Task: estimate the DFT (r2SCAN) result for WMo in Ama2 (-0.8% biaxial strain in the (010) plane).
Answer: calculated Eg 0.0 eV

Task: estimate the DFT-PBE result for antifluorite potassium telluride.
Answer: calculated smallest direct gap 2.174 eV

Task: estimate the DFT (r2SCAN) result for tetragonal ZrCrN2 in P4/mmm (biaxial ε∥ = +1.5%, (001) plane).
Answer: net magnetic moment μ 0.8 μB/atom

Task: estimate the DFT (r2SCAN) result for orthorhombic Ba3Ti2SnO9 in Cmmm (external pressure of 10 GPa).
Answer: me* 1.89 m_e

Q: What does SevenNet-l3i5 (machine-learned potential) give for Sr2HfZrO6 in P4/mcc (+1.5% biaxial strain in the (001) plane, other dimensions held)?
A: The E_strain is 6.309 meV atom⁻¹ and the mean in-plane stress (negative in compression) is 4.614 GPa.

Q: What does SevenNet-0 (machine-learned potential) give for cubic ZrMnCoAl in F-43m (remark: without LO-TO splitting)?
A: The highest-frequency Γ mode without LO–TO splitting is 303 cm-1.

When AlN (P63mc) is measured, the formation enthalpy is -318 kJ/mol (hexagonal, 298.15 K).
Q: What does rVV10 give for wurtzite AlN in P63mc?
A: The formation energy per atom is -1.5 eV/atom.

Task: estimate the DFT-PBE result for rhombohedral InTaO2 in R-3m (external pressure of 10 GPa).
Answer: DOS near EF (about ±0.2 eV) 0.315 states/eV per atom and average electron speed at the Fermi level 6.977 10⁵ m/s

Q: What does DFT-PBEsol give for tetragonal Ag2MnF4 in I4/mmm (at the lattice parameters of K2MnF4)?
A: The calculated Eg is 0.0 eV.

Task: estimate the DFT-PBEsol result for rhombohedral Ta2Ru2Ni3Si8 in R3m (biaxial ε∥ = +0.5%, (0001) plane).
Answer: cell volume per atom 15 Å^3/atom

Task: estimate the DFT-PBE result for GeSi3O8 in Cmmm (-1.5% uniaxial strain along [010]).
Answer: cell volume per atom 8 Å^3/atom

Q: What does DFT (r2SCAN) give for AgMn3Fe2O8 in R3m (at 3 GPa)?
A: The net magnetic moment μ is 1.1 μB/atom.

Task: estimate the DFT (LDA) result for TiGa in P4/nmm.
Answer: cell volume per atom 16 Å^3/atom

Task: estimate the DFT-PBE result for orthorhombic LuGaYN3 in Imm2 (external pressure of 3 GPa).
Answer: longest center-to-vertex distance in the Y coordination polyhedron 2.412 Å and dilatation ΔV/V -1.724 %

Q: What does DFT-PBE give for an atomically thin sheet of MgCuCl4?
A: The DOS near EF (about ±0.2 eV) is 0.606 states/eV per atom, the spin polarization near the Fermi level is -98.63 % and the maximum site-projected spin moment is 0.530 Bohr magnetons.

Q: What does PBE+D3(BJ) give for monoclinic Hf3S4Se2 in Cm (biaxial ε∥ = -1%, (010) plane)?
A: The hole effective mass (harmonic mean over directions) is 0.616 m_e, the E_strain is 1.498 meV atom⁻¹ and the mean in-plane stress (negative in compression) is -0.990 GPa.

Task: estimate the DFT-PBEsol result for tetragonal erbium niobate in I-4m2 (biaxial ε∥ = +2%, (001) plane).
Answer: cell volume per atom 15 Å^3/atom

Q: What does DFT (LDA) give for tetragonal ZrMoRu2N2 in P4mm (external pressure of 6 GPa)?
A: The DOS near EF (about ±0.2 eV) is 0.762 states/eV per atom.

Q: What does DFT-PBEsol give for NbTi3O8 in P2/m (remark: doubtful)?
A: The DOS near EF (about ±0.4 eV) is 0.319 states/eV per atom.

Task: estimate the DFT-PBE result for cubic Li6HgCl8 in Fm-3m.
Answer: formation energy per atom -1.6 eV/atom

Task: estimate the hybrid DFT (HSE06) result for monoclinic Li2P3 in C2/m.
Answer: calculated smallest direct gap 1.499 eV

Q: What does SevenNet-l3i5 (machine-learned potential) give for AlNbCSi in R3m (remark: doubtful: it relaxed to a cell whose proportions differ from the given one's by over 8%)?
A: The lowest zone-center optical phonon frequency (negative if imaginary) is 146.6 cm-1.

Task: estimate the LAK result for hexagonal AlB2Sb3 in P-6m2.
Answer: DOS near EF (about ±0.4 eV) 0.310 states/eV per atom

Task: estimate the PW91 result for SiO2 in C2/c (-0.8% uniaxial strain along [001]) (remark: doubtful).
Answer: hole effective mass (harmonic mean over directions) 2.961 m_e